ScHf$_{2}$TaO$_{8}$ in I$\bar{4}$
functional: PET-OMat-S (machine-learned potential)
average volume per atom: 11.2 Å³/atom

AuInCl$_{4}$ in C2/m, pressure: 0.5 GPa
functional: LDA (VWN)
remark: doubtful
directional harmonic mean hole mass ⟨1/m$_{h}$*⟩⁻¹: 2.995 m_0

tantala in Pmmn, -0.5% uniaxial strain parallel to [001]
functional: SevenNet-0 (machine-learned potential)
remark: doubtful
strain energy per atom: 0.413 meV per atom
uniaxial stress (+ tensile, − compressive): -2.426 GPa

PbHgSe$_{2}$, nanosheet, biaxial in-plane strain ε = -1.5%
functional: PET-MAD-S 1.6 (machine-learned potential)
strain energy per atom: 3.511 meV per atom
mean normal membrane stress (tension positive): -0.944 N/m